First-principles data

PtMo<sub>3</sub> (space group Pm-3m, #221) | PBE | ΔE<sub>f</sub>: -0.10 eV/atom
beta-TeVO<sub>4</sub> | PBE+U | ΔE<sub>f</sub>: -2.00 eV/atom
Co<sub>2</sub>Rh<sub>3</sub>LiO<sub>8</sub> (space group R3m, #160) | PBE+U | ΔE<sub>f</sub>: -1.39 eV/atom
YBO<sub>3</sub> (space group Pm-3m, #221) | TPSS | ΔE<sub>f</sub>: -2.41 eV/atom
PtOTe (space group P3m1) | PBEsol (remark: doubtful: it includes the strain energy of another functional's geometry) | ΔE<sub>f</sub>: -0.22 eV/atom
Ga<sub>4</sub>Te<sub>3</sub>Se (space group P-3m1, #164), P-3m1-ordered, unlike-pair fraction 0% | PBE+D3(BJ) | ΔE<sub>f</sub>: -0.35 eV/atom
W<sub>3</sub>CsO<sub>9</sub> (space group P6/mmm, #191) | PBE | ΔE<sub>f</sub>: -2.21 eV/atom
NbMo3C2N2 (space group Pm) | LDA | ΔE<sub>f</sub>: -0.59 eV/atom
ZrHfSe<sub>4</sub> (space group R-3m, #166) | r2SCAN (remark: doubtful: it includes the strain energy of another functional's geometry) | ΔE<sub>f</sub>: -1.17 eV/atom
TiZrSr<sub>2</sub>O<sub>6</sub> (space group P4/mmm, #123) | PW91 (remark: doubtful: it includes the strain energy of another functional's geometry) | ΔE<sub>f</sub>: -3.38 eV/atom
Mg3Zn2O5 (space group R-3m) | MACE-MPA-0+D3(BJ) (machine-learned potential) | ΔE<sub>f</sub>: -2.37 eV/atom
InTi<sub>3</sub>N<sub>4</sub> (space group Pm-3m, #221) | PBEsol | ΔE<sub>f</sub>: -1.18 eV/atom
AgAu<sub>3</sub> (space group Pmmn, #59) | PET-MAD-S 1.6 (machine-learned potential) | ΔE<sub>f</sub>: -0.01 eV/atom
Ga<sub>2</sub>InBP<sub>4</sub> (space group P3m1, #156), P3m1-ordered, unlike-pair fraction 30% | PBE | ΔE<sub>f</sub>: -0.10 eV/atom
Zr<sub>3</sub>Mg<sub>2</sub>O<sub>8</sub> (space group P6<sub>3</sub>mc, #186) | PBE | ΔE<sub>f</sub>: -3.13 eV/atom
Al<sub>11</sub>PtTa<sub>4</sub> (space group C222, #21) | PBE (remark: doubtful: it includes the strain energy of another functional's geometry) | ΔE<sub>f</sub>: -0.35 eV/atom